| Compound | Space group | Case | Theory | Result |
|---|---|---|---|---|
| PtSSe | I212121 | on the lattice of SnSSe | r²SCAN | density of states within about 0.2 eV of the Fermi energy 0.866 states/eV per atom |
| Sr4CuAuAs2 | P4/mmm | - | MACE-MPA-0 (machine-learned potential) | volume 27.9 A^3/atom |